Q: What does r²SCAN+rVV10 give for Hf5MoFe4 (110) [P4/mmm] (8.8-Å-thick slab)?
A: The work function is 4.6 eV.

Q: What does HISS give for a (110) film of TaRh2Al (about 10 Å thick)?
A: The work function is 4.7 eV.

Q: What does r²SCAN+SOC give for the (11-20) surface of Ru6Pt [R-3m] (5.4 Å film)?
A: The work function is 4.7 eV.

Task: estimate the r²SCAN+D3(BJ) result for a nanosheet of Hf2ZrV2Se10 [C2/m] (1-layer slab).
Answer: work function 5.9 eV

Q: What does HSE06 give for PdAu2Al6 (100) [Immm] (4.2-Å-thick slab)?
A: The work function is 4.6 eV.

Task: estimate the r²SCAN+rVV10 result for CuZnTe2 (11-20) [P3m1] (6.2-Å-thick slab).
Answer: work function 5.5 eV

Task: estimate the HSE06+D3(BJ) result for a nanosheet of Hf2TaSe6 [R-3] (1-layer slab) (remark: doubtful).
Answer: work function 4.9 eV

Q: What does PBEsol give for a (100) slab of Zr2Ni2Sb (around 10 Å in thickness, indices relative to the ordered structure's axes, outermost Ni exchanged for Cu)?
A: The work function is 3.8 eV.

Task: estimate the rVV10 result for Np2Ni2In (100) [P4/mbm] (10.5-Å-thick slab) (remark: not the ground state).
Answer: work function 3.5 eV

Task: estimate the HSE12s result for the (100) surface of V2MoB4 [Immm] (6.0 Å film).
Answer: work function 4.6 eV

Task: estimate the r2SCAN result for ZrTi2C3 (110) [I4/mmm] (4.4-Å-thick slab).
Answer: work function 3.3 eV

Task: estimate the LDA result for Mg2GaAl2 (001) [P2/m] (13.8-Å-thick slab).
Answer: work function 4.3 eV

Q: What does HSEsol give for the (010) surface of WTi2VC4 [C2/m] (4.5 Å film)?
A: The work function is 4.4 eV.

Q: What does HSE12 give for the (110) surface of Ag2Cu3Al [P2/m] (9.4 Å film)?
A: The work function is 4.4 eV.

Q: What does r2SCAN give for Rb2MnCu2Te4 (110) [C2/m] (7.6-Å-thick slab)?
A: The work function is 4.4 eV.

Q: What does r²SCAN+SOC give for the (11-20) surface of Nb3MoAl2C2 [P3m1] (4.6 Å film)?
A: The work function is 3.6 eV.